## (101)-oriented tetragonal RuY2F2 surface (space group I4/mmm), 13.5 Å film
vdW-DF2 results
remark: doubtful: it includes the strain energy of another functional's geometry
specific surface energy: 1.08 J m-2

## (010)-oriented orthorhombic Pd3PtMg2 surface (space group Cmmm), 12.1 Å film
DFT-PBEsol results
specific surface energy: 1.50 J m-2

## (100)-oriented monoclinic Cu5Ni surface (space group C2/m), 15.0 Å film
MACE-MPA-0 (machine-learned potential) results
specific surface energy: 1.58 J m-2

## MgB4 (space group Pnma), (001) surface, 7.4 Å film
optB86b-vdW results
remark: doubtful: it includes the strain energy of another functional's geometry
specific surface energy: 2.50 J m-2